Q: What does PBEsol give for lithium niobate-type MgTiO3 ([1-100] axis strained uniaxially by +0.75%)?
A: The direction-averaged hole mass mh (harmonic mean) is 1.901 m₀, the strain energy Es is 0.425 meV/atom and the uniaxial tensile stress (negative in compression) is 1.781 GPa.

Q: What does PBEsol give for alpha-Zn2V2O7 (remark: doubtful)?
A: The direction-averaged hole mass mh (harmonic mean) is 2.094 m₀.

Q: What does r²SCAN give for CsRbCa2Sb2 in P4mm (on the lattice of CsRbCa2Bi2) (remark: doubtful)?
A: The direction-averaged hole mass mh (harmonic mean) is 2.639 m₀.

Q: What does r²SCAN give for Al8PAs3Sb4 in #5 ([010] axis strained uniaxially by +0.75%)?
A: The direction-averaged hole mass mh (harmonic mean) is 0.333 m₀, the strain energy Es is 0.308 meV/atom and the uniaxial tensile stress (negative in compression) is 0.524 GPa.

Q: What does r²SCAN give for Pb2Cd3S3Se2 in #160?
A: The direction-averaged hole mass mh (harmonic mean) is 0.435 m₀.

Q: What does HSE12 give for C12H10Cl2HgN2O4 in #2 (1 GPa) (remark: doubtful)?
A: The direction-averaged hole mass mh (harmonic mean) is 1.716 m₀.

Q: What does LMBJ give for Mg2PbSe2Te in #36 (lattice fixed to that of Mg2CdSe2Te)?
A: The direction-averaged hole mass mh (harmonic mean) is 0.960 m₀.

Q: What does PBEsol give for In2CN2O2 in #164 (remark: doubtful)?
A: The direction-averaged hole mass mh (harmonic mean) is 1.324 m₀.

As measured, unstrained ZnTe (zincblende, F-43m) has a hole mass of 0.65 m_e.
Task: estimate the AM05 result for hexagonal ZnTe in #186 ([11-20] axis strained uniaxially by +1%).
Answer: direction-averaged hole mass mh (harmonic mean) 0.239 m₀, strain energy Es 0.545 meV/atom and uniaxial tensile stress (negative in compression) 0.638 GPa

Q: What does PBEsol give for Cd3Ga3Si2SbO14 in #150 (remark: doubtful: two programs disagree under PBEsol)?
A: The direction-averaged hole mass mh (harmonic mean) is 3.335 m₀.

Q: What does PBEsol+D3(BJ) give for C17H22B10 in #2 (0.5 GPa) (remark: doubtful)?
A: The direction-averaged hole mass mh (harmonic mean) is 4.189 m₀.

Q: What does rev-vdW-DF2 give for C8H4I2O2 in #15 (remark: doubtful)?
A: The direction-averaged hole mass mh (harmonic mean) is 4.660 m₀.

Task: estimate the LDA result for Hf2CN4 in #164.
Answer: direction-averaged hole mass mh (harmonic mean) 1.587 m₀

Q: What does HLE17 give for CsMgIrCl6 in #149 (remark: doubtful)?
A: The direction-averaged hole mass mh (harmonic mean) is 4.636 m₀.

As measured, unstrained ZnO (wurtzite, P63mc) has a hole mass of 0.59 m_e.
Task: estimate the vdW-DF3-opt1 result for ZnO in #156 ([11-20] axis strained uniaxially by +2.4%).
Answer: direction-averaged hole mass mh (harmonic mean) 0.369 m₀

Task: estimate the PBEsol result for InGaO3 in #169 ([0001] axis strained uniaxially by -3%) (remark: doubtful).
Answer: direction-averaged hole mass mh (harmonic mean) 5.883 m₀